| Crystal | Space group | Case | Functional | Remark | Substitutional energy [eV] |
|---|---|---|---|---|---|
| CaV2O5 | Pmmn | substitutional iridium impurity at the vanadium site, 1/8 substitution | HSE06 | doubtful: it includes the strain energy of another functional's geometry | 8.6 |